crystal & space group & method & result \\
\hline
Ag₄Al₅Co & P4/mmm, tetragonal & MACE-MPA-0 (machine-learned potential) & shear modulus (Hill average) 23.91 GPa; Young's modulus (Hill average) 66.06 GPa; elastic constant C11 139.9 GPa; elastic constant C12 68.46 GPa; elastic constant C13 77.72 GPa; elastic constant C33 111.7 GPa \\
CdAl2O4 & Imma & PBEsol+D3(BJ) & theoretical smallest direct gap 2.079 eV \\
cadmium cyanamide & R-3m, rhombohedral & MACE-MPA-0 (machine-learned potential) & elastic constant C44 17.13 GPa; Poisson's ratio (Hill average) 0.381; longitudinal speed of sound in a polycrystal 5.118 km/s; transverse speed of sound in a polycrystal 2.246 km/s; elastic Debye temperature 315.1 K \\
CrFe₄V₅ & P4/mmm, tetragonal & TM & density of states within about 0.2 eV of the Fermi level 0.959 states/eV per atom; largest spin moment on one atom 1.072 μB \\